First-principles data

tetragonal GaMnGe [P4/nmm] by LDA => near-Fermi-level density of states (DOS, window half-width ≈ 0.4 eV) 0.634 states/eV per atom, spin polarisation near the Fermi level -45.15 %, highest spin magnetic moment among all atomic sites 1.600 μB; vs experiment: ordered moment 1.66 μB (Cu2Sb type, for Mn, M(I) site)
tetragonal Zn₂Au₃Ti [P4/mmm], Cu at the Zn position (Cu_Zn), 1 out of 8 by r²SCAN => energy of substitution 0.33 eV
hexagonal HgCaO₂ [P6₃/mmc] by GGA-PBEsol => average electron effective mass 0.58 mₑ
cubic CuMoZr₂ [Fm3̄m], vanadium at the Mo position, 1 out of 8 by HSE06 (remark: doubtful) => energy of substitution -0.42 eV
tetragonal ZnNi₆Ru [P4/mmm], neutral H in an interstitial position (Hᵢ), 32 atoms per supercell, pure elements as reference by HSE06 (remark: doubtful: it includes the strain energy of another functional's geometry) => E_form -0.31 eV
Mo5RuAgAl [Pmm2], Si substituting for Al, 1 in 4 by optPBE-vdW (remark: doubtful: it includes the strain energy of another functional's geometry) => energy of substitution 0.08 eV
Mg15Si [P-6m2], neutral Mg vacancy (site 5 of 5), 48-atom cell, Si-rich by AM05 (remark: doubtful: it includes the strain energy of another functional's geometry) => E_form 0.86 eV
ScHfN2 [P4/mmm], (110) surface, 4.5 Å film by LDA => near-Fermi-level density of states (DOS, window half-width ≈ 0.2 eV) 0.312 states/eV per atom
tetragonal Al₂Ga₃Sc₃N₈ [P4̄], neutral antisite Ga on the Sc sublattice (Ga_Sc) (site 1 of 2), 32 atoms per supercell, pure elements as reference by r²SCAN => E_form 2.28 eV
monoclinic PtSnS₂Se₂ [C2/m], two-dimensional (2D) nanosheet, 1 monolayer by PET-OMat-S+D3(BJ) (machine-learned potential) => cleavage energy E_cl 0.45 J m⁻²
rhombohedral Ni₇W₆(101̄1) [R3̄m], 12.1 Å slab by HSE06 => calculated electronic band gap 0.00 eV
orthorhombic La₂OSe₂ [Cmcm] by r²SCAN => average electron effective mass 0.57 mₑ
hexagonal HgCd₂S₃ [P6₃mc], Ga at the Cd position (Ga_Cd) (site 2 of 2), 1 out of 12 by r²SCAN => calculated widest DOS gap near the Fermi level E_F 0.647 eV, calculated HOMO-LUMO gap 0.000 eV
tetragonal GaAlIn₄Zr₆ [I4/mmm] by HSE06 => calculated electronic band gap 0.00 eV
HfZr3Se8 [R-3m], sheet, 1 layer by rVV10 => cleavage energy E_cl 0.35 J m⁻²
orthorhombic SnZn₅Ca₃Li₃ [Imm2] by AM05 (remark: doubtful: the cell and its end members may not have kept one structure) => ΔH_mix relative to Ca₆Zn₅Sn (Immm) and Li₆Zn₅Sn (Immm) 64.70 meV atom⁻¹